BN [Fmm2], +3% shear strain between [100] and [010]
functional: GW (G0W0@HSE06)
calculated E<sub>g</sub>: 5.46 eV
measured: unstrained BN (hexagonal, P63/mmc): band gap = 5.9 eV (direct)

Hf-Zr-In compound Hf<sub>2</sub>ZrIn [#123]
functional: PBEsol
remark: without LO-TO splitting
highest-frequency Γ mode without LO–TO splitting: 179 cm^-1

ScRbO<sub>2</sub> (scandium rubidium oxide) [#166]
functional: PBEsol
calculated E<sub>g</sub>: 0.87 eV

WMoGeSi3 [Amm2]
functional: PBEsol+DMFT
largest paramagnetic-state d-shell local moment at long times: 0.000 μ_B
instantaneous d-shell moment (maximum over sites): 1.671 μ_B
QP mass enhancement: 1.032

AlIn<sub>3</sub>P<sub>2</sub>AsSb [#1]
functional: PET-OMat-S (machine-learned potential)
bulk modulus B: 53 GPa

CsRbMg<sub>2</sub>As<sub>2</sub> (cesium rubidium magnesium arsenide) [#99]
functional: r²SCAN
V/N: 30.0 A^3/atom

Ta-Zn-Ga-Al compound TaZnGaAl [#119]
functional: HISS
C<sub>13</sub>: 66.83 GPa
C<sub>33</sub>: 257.3 GPa
C<sub>44</sub>: 103.6 GPa
Poisson's ratio (Voigt–Reuss–Hill average): 0.219
v<sub>L</sub> (polycrystal): 5.416 km/s
v<sub>t</sub> (polycrystal): 3.249 km/s

Sr<sub>2</sub>IBr<sub>3</sub> [#115]
functional: MACE-MPA-0 (machine-learned potential)
V/N: 36.8 A^3/atom

Ni-Pt-Fe compound Ni<sub>2</sub>PtFe [#123]
functional: PET-OMat-S (machine-learned potential)
V/N: 12.4 A^3/atom

Ir-Pb compound IrPb [#194]
functional: SCAN+rVV10
DOS near E<sub>F</sub> (about ±0.4 eV): 0.642 states/eV per atom

Ta-Nb compound Ta<sub>2</sub>Nb<sub>7</sub> [#12]
functional: HSE06
DOS near E<sub>F</sub> (about ±0.2 eV): 1.168 states/eV per atom

Sc-Pt-Al compound ScPtAl [#189], at the lattice parameters of ScPtGa
functional: vdW-DF-cx
DOS near E<sub>F</sub> (about ±0.2 eV): 0.671 states/eV per atom

BaZnTe2O7 [Ama2], at 2.5 GPa
functional: r²SCAN+D3(BJ)-ATM
relative permittivity ε<sub>r</sub> (electronic contribution, averaged over directions): 4.029
polarization-averaged long-wavelength refractive index: 2.007

Hg3Ga3Sb2AsTe3 [Cm]
functional: MACE-MPA-0 (machine-learned potential)
formation energy: -0.17 eV atom⁻¹

Al<sub>7</sub>P<sub>3</sub>AsSb<sub>3</sub> [#160]
functional: PBEsol
bulk modulus B: 67 GPa

LiO<sub>8</sub> (lithium oxide) [#2]
functional: r²SCAN+D3(BJ)
DOS near E<sub>F</sub> (about ±0.2 eV): 0.296 states/eV per atom
shear modulus (VRH average): 13.16 GPa
modulus of elasticity (Hill average): 35.24 GPa
Poisson's ratio (Voigt–Reuss–Hill average): 0.339